Calculations on an interstitial O2 molecule in amorphous In-Ga-Zn oxide (In:Ga:Zn = 4:1:1) (mean over sites beside voids) with DD-PBE0 (remark: a learned potential made the glass; not checked against measurements, and a related check on crystals missed) yield an effective correlation energy U_eff of 0.22 eV. Calculations on the Rh(CH2CHCH2)3 + H → Rh(CH2CHCH2)2 + CH3CHCH2 reaction with all species adsorbed on Rh(211) with harmonic transition-state theory on r²SCAN+rVV10//rev-vdW-DF2 (remark: the same calculation in rev-vdW-DF2 missed its lab check on barriers; the saddle is only one stage's, and another may be higher; DFT didn't follow the whole path; the slab's lower magnetic state isn't used) yield a log10 of the site-normalized forward rate constant in s⁻¹ at unit coverages, 200 °C of 0.0, a log10 of the site-normalized forward rate constant in s⁻¹ at unit coverages, 300 °C of 2.2, a log10 of the site-normalized forward rate constant in s⁻¹ at unit coverages, 400 °C of 3.7 and a log10 of the backward rate constant in site⁻¹ s⁻¹ at 300 °C and unit coverages of -4.4. With B2GP-PLYP-D3(BJ)//ωB97X-D3(BJ), we obtain for the gas-phase ion-pair formation e⁻ + AlMe2(CH2Ph) → AlMe2⁺ + CH2Ph⁻ + e⁻ (remark: not checked against measurements) a thermochemical reaction threshold ΔE(0 K) of 8.28 eV. Calculations on an O atom (bonded to 3 In and 1 Ga; 3.33 Å from the defect) at interstitial H (charge +1; as a hydroxyl; nearest metals Ga at 2.5 Å, Ga at 2.5 Å, In at 2.7 Å, In at 2.7 Å and In at 3.0 Å) in InGaZnO4 quenched into the amorphous state at 3 K ps⁻¹ with LAK on r²SCAN geometries (remark: such values missed their lab check; a learned potential made the glass) yield a ¹⁷O C_Q of 1.18 MHz. Calculations on the reaction C6H15OSi* + H* → C6H16OSi at a full inhibitor layer of butyl(dimethylamino)dimethylsilane (bound by SiMe2(nBu)(NMe2) + H* → SiC6H15* + C2H7N; 2.7 per nm²) on amorphous Al2O3 with 7.2 OH/nm² (surface cell area 1.11 nm²) with transition-state theory on r²SCAN+rVV10 (remark: this method missed its lab check on layers' densities and losses; one patch of a glass that a learned potential made; the slab has a lower form) yield a log10 of the site-normalised net rate (s⁻¹) at 150 °C, parallel reactions not considered of 2.7, a log10 of the site-normalised net rate (s⁻¹) at 250 °C, parallel reactions not considered of 6.0, a log10 of the site-normalised net rate (s⁻¹) at 350 °C, parallel reactions not considered of 8.1 and a log10 of the site-normalised net rate (s⁻¹) at 450 °C, parallel reactions not considered of 9.6. With ωB97M-V//ωB97X-D3(BJ), we obtain for the gas-phase dissociative electron attachment e⁻ + BCl2(OiPr) → BCl2 + OiPr⁻ (remark: not checked against measurements) a thermochemical reaction threshold ΔE(0 K) of 4.24 eV. Calculations on an amorphous HfO2 layer deposited on amorphous In3GaZn2O8 (interface number 1) with TASK (remark: one small model of the interface; the same calculation in HSE06 missed its lab check) yield a hole barrier from the VBM of amorphous In3GaZn2O8 to the VBM of amorphous HfO2 (valence band offset) of 0.59 eV and a conduction-band discontinuity ΔEc, amorphous HfO2 minus amorphous In3GaZn2O8 of 2.66 eV. With rev-vdW-DF2, we obtain for the reaction HCN* → CH* + N* on Al/Ni-terminated NiAl(110) (remark: this method missed its lab check) an intrinsic activation energy of the surface step, from the adsorbed reactant of 1.30 eV and a TS energy vs. gas-phase reactant of 0.08 eV.